Computed values

| formula | system | method | remark | result |
|---|---|---|---|---|
| substitutional Pt atom in the top layer of Mo(111) | - | rev-vdW-DF2 | this method missed its lab check on pure metals | substitution energy (Pt taken from solid Pt, Mo returned to solid Mo) -0.95 eV; segregation energy (from the like site 5.2 Å deep, negative if this site is favored) -1.44 eV |
| substitutional Ti on one Al site 2.8 Å below the Al-terminated RuAl(100) surface | - | BEEF-vdW on rescaled rev-vdW-DF2 geometries | the same calculation in rev-vdW-DF2 missed its lab check on pure metals | substitution energy (Ti taken from solid Ti, Al returned to solid Al) -0.47 eV; segregation energy (from the like site 5.8 Å deep, negative if this site is favored) 0.09 eV |
| N in place of one Si atom 5.1 Å below the Si-terminated C49-TiSi2(021) surface | axes a < c < b, N relaxes off the site | rev-vdW-DF2 | this method missed its lab check on pure metals; the real surface would probably be partly covered by its own adatoms | substitution energy (N taken from gaseous NH3 minus 3/2 H2, Si returned to solid Si) 2.72 eV |
| substitutional Cl at the Co site 1.9 Å below the Co/Si-terminated CoSi$_{2}$(110) surface | - | rev-vdW-DF2 | this method missed its lab check on pure metals; metastable, as the impurity lies over 1 eV lower away from the site | substitution energy (Cl taken from gaseous HCl minus ½ H2, Co returned to ferromagnetic solid Co) 3.49 eV; segregation energy (from the like site 3.8 Å deep, negative if this site is favored) -0.21 eV |
| O_Si defect 3.3 Å beneath the Ni/Si-terminated (010) surface of NiSi | c > a > b cell setting, O does not stay on the site when relaxed | BEEF-vdW on rescaled rev-vdW-DF2 geometries | the same calculation in rev-vdW-DF2 missed its lab check on pure metals | substitution energy (O taken from gaseous H2O minus H2, Si returned to solid Si) 2.90 eV; segregation energy (from the like site 5.0 Å deep, negative if this site is favored) -0.10 eV |
| substitutional Pt on one Si site 1.4 Å below the Si-terminated NiSi$_{2}$(111) surface | - | BEEF-vdW on rescaled rev-vdW-DF2 geometries | the same calculation in rev-vdW-DF2 missed its lab check on pure metals | substitution energy (Pt taken from solid Pt, Si returned to solid Si) -0.32 eV; segregation energy (from the like site 4.6 Å deep, negative if this site is favored) 0.29 eV |
| one Ge atom filling a single Zr vacancy 4.6 Å beneath the Si-terminated (021) facet of ZrSi$_{2}$ | axes c < a < b | BEEF-vdW on rescaled rev-vdW-DF2 geometries | the same calculation in rev-vdW-DF2 missed its lab check on pure metals; metastable, as a structure with a displaced host atom lies lower | substitution energy (Ge taken from solid Ge, Zr returned to solid Zr) 4.61 eV |
| substitutional P on one Si site 4.1 Å below the Si-terminated NbSi$_{2}$(10$\bar{1}$2) surface | - | BEEF-vdW on rescaled rev-vdW-DF2 geometries | the same calculation in rev-vdW-DF2 missed its lab check on pure metals | substitution energy (P taken from gaseous PH3 minus 3/2 H2, Si returned to solid Si) -0.34 eV |
| Mg_Cu defect 1.2 Å below the Cu(110) surface | - | rev-vdW-DF2 | this method missed its lab check on pure metals | substitution energy (Mg taken from solid Mg, Cu returned to solid Cu) -0.27 eV; segregation energy (from the like site 3.7 Å deep, negative if this site is favored) -0.19 eV |
| Zr_Rh defect 4.3 Å below the Rh(111) surface | - | rev-vdW-DF2 | this method missed its lab check on pure metals | substitution energy (Zr taken from solid Zr, Rh returned to solid Rh) -2.12 eV |
| Ge in place of one Si atom in the top plane of the Co/Si-terminated CoSi(100) surface | - | RPBE on rescaled rev-vdW-DF2 geometries | the same calculation in rev-vdW-DF2 missed its lab check on pure metals; the clean slab may be magnetic | substitution energy (Ge taken from solid Ge, Si returned to solid Si) 0.23 eV |
| C_Pd defect 1.9 Å below the Pd(100) surface | off-site relaxation of C | BEEF-vdW on rescaled rev-vdW-DF2 geometries | the same calculation in rev-vdW-DF2 missed its lab check on pure metals; metastable, as a structure with a displaced host atom lies lower | substitution energy (C taken from gaseous CH4 minus 2 H2, Pd returned to solid Pd) 2.28 eV; segregation energy (from the like site 3.9 Å deep, negative if this site is favored) -0.18 eV |